Simulation summary

gas-phase dissociative electron attachment e⁻ + NbF5(NMe3) → NbF5⁻ + NMe3 | B2GP-PLYP-D3(BJ)//ωB97X-D3(BJ) (remark: not checked against measurements) | minimum energy thermochemically required for the reaction at 0 K: -0.46 eV
gas-phase ion-pair formation e⁻ + Sc(NH2)(OEt)2 → Sc(OEt)2⁺ + NH2⁻ + e⁻ | PBE0-D3(BJ)//ωB97X-D3(BJ) (remark: not checked against measurements) | minimum energy thermochemically required for the reaction at 0 K: 9.16 eV
gas-phase dissociative ionization e⁻ + TeMe(NiPr2) → TeMe⁺ + NiPr2 + 2 e⁻ | B2GP-PLYP-D3(BJ)//ωB97X-D3(BJ) (remark: not checked against measurements) | minimum energy thermochemically required for the reaction at 0 K: 10.02 eV
gas-phase ion-pair formation e⁻ + Mg(NEtMe)2 → Mg(NEtMe)⁻ + NEtMe⁺ (rearranged) + e⁻ | r2SCAN-D4//ωB97X-D3(BJ) (remark: not checked against measurements) | minimum energy thermochemically required for the reaction at 0 K: 7.08 eV
the gas-phase ion-pair formation e⁻ + Se(NEtMe)2 → Se(NEtMe)⁻ + NEtMe⁺ (rearranged) + e⁻ | CCSD(T)//ωB97X-D3(BJ) (remark: not checked against measurements) | minimum energy thermochemically required for the reaction at 0 K: 5.55 eV
gas-phase dissociative electron attachment e⁻ + Ti(tBu)(OMe)3 → Ti(tBu)(OMe)2⁻ (rearranged) + OCH3 | ωB97M-V//ωB97X-D3(BJ) (remark: not checked against measurements; a ground state's spin is unsure) | minimum energy thermochemically required for the reaction at 0 K: 4.03 eV
gas-phase dissociative electron attachment e⁻ + Te(tBu)Cl → TeCl + tBu⁻ | ωB97M-V//ωB97X-D3(BJ) (remark: not checked against measurements) | minimum energy thermochemically required for the reaction at 0 K: 2.19 eV
the gas-phase ion-pair formation e⁻ + MnCp(CO)(SMe2) → MnCp(SMe2)⁻ (as loosely held pieces) + CO⁺ + e⁻ | PBE0-D3(BJ)//ωB97X-D3(BJ) (remark: not checked against measurements) | minimum energy thermochemically required for the reaction at 0 K: 14.63 eV
gas-phase dissociative ionization e⁻ + CoH(iPr-amd) → Co(iPr-amd)⁺ + H + 2 e⁻, iPr-amd: N,N'-diisopropylacetamidinato | r2SCAN-D4//ωB97X-D3(BJ) (remark: not checked against measurements) | minimum energy thermochemically required for the reaction at 0 K: 8.76 eV
gas-phase dissociative ionization e⁻ + MnCp(CO)(N2) → MnCp(N2)⁺ + CO + 2 e⁻ | r2SCAN-D4//ωB97X-D3(BJ) (remark: not checked against measurements; a ground state's spin is unsure) | minimum energy thermochemically required for the reaction at 0 K: 7.70 eV
process e⁻ + AsH2(NiPr2) → AsH2⁻ + NiPr2 (DEA, gas phase) | r2SCAN-D4//ωB97X-D3(BJ) (remark: not checked against measurements) | minimum energy thermochemically required for the reaction at 0 K: 0.74 eV
gas-phase ion-pair formation e⁻ + Nb(O)HEt2 → Nb(O)HEt⁻ (rearranged) + C2H5⁺ + e⁻ | CCSD(T)//ωB97X-D3(BJ) (remark: not checked against measurements; some of this molecule's thresholds have a large triples correction) | minimum energy thermochemically required for the reaction at 0 K: 9.99 eV